Calculated properties

Within DFT (PBEsol), CdCl6Pb2 in P-31m is found to have a Debye temperature from elastic wave velocities of 166.3 K.
Within DFT (PBE), neutral V_Mo in ordered W0.5Mo0.5N in P3m1 (under +1% of biaxial strain in the (0001) plane, 36-atom cell) is found to have a mean outward NN displacement Δr around the defect of 0.042 Å and a maximum host-atom displacement of 0.155 Å.
In4ScAlAs4N2 in P3m1 was studied in DFT (r2SCAN), where its ΔE_f equals -0.37 eV atom⁻¹.
Neutral V_Ge (5-fold site) in Ge3Hf3N8 in Imm2 (28-atom cell, from the pure elements) was studied in DFT (r2SCAN), where its formation energy E_f equals 3.45 eV.
The (001) surface of Cr in Im-3m (8.5 Å film) was studied in rev-vdW-DF2 (remark: doubtful), where its density of states N(E) averaged over approximately E_F ± 0.2 eV equals 1.339 states/eV per atom.
an ordered W0.25Mo0.75(0001) slab in R-3m (3.6 Å film) was studied in DFT (PBEsol), where its E_vac − E_F equals 4.23 eV.
Within MS2, K substituting for Ba in Ba2H3NO6 in P-62m (1 in 4) is found to have a total spin magnetic moment of the cell of 1 μ_B and a maximum atom-resolved spin moment of 0.132 μ_B.
AlGaN2Sc3Ta3 in Amm2 was studied in PET-OMAD-S (machine-learned potential), where its transverse wave speed c_T in a polycrystalline solid equals 2.873 km s⁻¹ and its Debye temperature from elastic wave velocities equals 384.4 K.
Mo3InTe3 in P63/m was studied in DFT (PBE) (remark: doubtful), where its Hill shear modulus equals 19.09 GPa, its Young's modulus E in the Hill approximation equals 48.01 GPa, its elastic modulus C11 equals 37.50 GPa, its elastic modulus C12 equals 15.94 GPa, its elastic modulus C13 equals 18.57 GPa and its elastic modulus C33 equals 175.9 GPa.
Within DFT (PBE), neutral V_Si (next to 2 Co, 2 Ni and 6 Si) in CoNi3Si8 in Pmmm (24-atom cell) is found to have a density of states N(E) averaged over approximately E_F ± 0.4 eV of 0.267 states/eV per atom.
a CIn2Te(11-20) slab in R3m (5.9 Å film) was studied in PET-OMat-S (machine-learned potential), where its surface energy γ equals 0.47 J m-2.
The (110) surface plane of osbornite (NTi) (10.5 Å film) was studied in BLYP, where its calculated band gap equals 0.00 eV. In experiments on bulk NTi (rock-salt (B1), Fm-3m), the band gap is 0 eV (a metal, no gap).